| Compound | Space group | Case | Functional | Remark | Result |
|---|---|---|---|---|---|
| α-Al2O3 | - | tellurium substitutional on oxygen, net magnetization 1 μB (q = -1), 0 μB (q = -2) | HISS | one charge is never the lowest (negative U); such barriers missed their lab check, and real ones can be far lower | classical capture barrier from the configuration-coordinate curves (electron capture at charge -1) 0.14 eV; Marcus capture barrier (electron capture at charge -1) 0.13 eV |
| a-Ga-Zn-O (cation ratio Ga:Zn = 1:5) | - | Zn atom (bonded to 5 O; 2.78 Å from the defect) at interstitial H (charge +1; as a hydroxyl; nearest metals Zn at 2.4 Å, Zn at 2.5 Å, Zn at 2.6 Å, Zn at 2.8 Å and Zn at 2.8 Å) | LAK on r²SCAN geometries | such values missed their lab check; a learned potential made the glass | quadrupole coupling C_Q of ⁶⁷Zn -26.5 MHz |
| diamond cubic Si | - | substitutional antimony dopant paired with interstitial carbon, net magnetization 0 μB (q = +1), 1 μB (q = 0) | DD-r²SCAN | such values missed their lab check | emission width at 0 K (electron capture at charge +1) 0.05 eV; emission width at 0 K (hole capture at charge 0) 0.13 eV |
| α-cristobalite SiO2(101) with 4.9 single silanols per nm² | - | reaction O-Zr(NMe2)(OH)2* + H2O → O-Zr(OH)3* + HNMe2 (co-reactant's ligand exchange; following O-H* + Zr(NMe2)4 → O-Zr(NMe2)3* + HNMe2 and then O-Zr(NMe2)3* + H2O → O-Zr(NMe2)2(OH)* + HNMe2 and then O-Zr(NMe2)2(OH)* + H2O → O-Zr(NMe2)(OH)2* + HNMe2; the grafted Zr is bonded to one O and one OH of the surface), 1.63 nm² cell | r²SCAN+rVV10 | - | length of the new Zr-O bond in the product 1.92 Å |
| amorphous SrTiO3 network | - | reaction Ti-O + H2 → Ti-H + H-O of one molecule with one Ti-O bond, at one 1.99 Å bond picked as typical, with the attacked Ti bonded to 5 O, and the leaving O to 2 Ti and 2 Sr at angles of 86°, 97° and 101° to the bond, with the molecule beside it, before it reacts | r²SCAN+rVV10 | a learned potential made the glass | Bader charge of the attacked Ti 2.22 e; Bader charge of the leaving O -1.30 e; Bader charge of the molecule's attacking H -0.03 e; Bader charge of the transferred H 0.01 e |
| amorphous Hf2Si2O5N2 network | - | reaction Hf-O + NH3 → Hf-NH2 + H-O of one molecule with one Hf-O bond, one scissile bond of 2.24 Å picked for a low-energy TS, attacked Hf centre bearing 6 O, departing O bearing 1 Si and 2 Hf at 98° and 142° to the scissile bond | r²SCAN on r²SCAN+rVV10 geometries | not checked against measurements; a learned potential made the glass; other bonds change too; the search is unsure in glasses with a metal; includes a lasting rearrangement of the glass | energy of the molecule beside the bond before it reacts (relative to the free gas and the empty glass) -0.32 eV |
| monoclinic HfO2 | P2_1/c | hafnium–oxygen divacancy, 3-coordinate O site, mean O–Hf bond length 2.08 Å, spin-only moments 1 μB (charge -1) and 0 μB (charge -2) | DD-r²SCAN | one charge is never the lowest (negative U); the carrier changes its orbital on the way; such barriers missed their lab check, and real ones can be far lower | classical capture barrier from the configuration-coordinate curves (electron capture at charge -1) 1.44 eV; Marcus capture barrier (electron capture at charge -1) 1.39 eV |
| amorphous In-Ga-Zn-O (In:Ga:Zn = 3:2:1) | - | O atom (bonded to 3 In and 1 Ga; 2.46 Å from the defect) at an O vacancy (charge +2; the missing O was bonded to 1 In, 1 Ga and 2 Zn; nearest metals Ga at 2.3 Å, Zn at 2.3 Å, Zn at 2.5 Å, In at 2.6 Å and Zn at 3.1 Å) | LAK on r²SCAN geometries | such values missed their lab check; a learned potential made the glass; the sign means little, as η is near 1 | quadrupole coupling C_Q of ¹⁷O 3.26 MHz |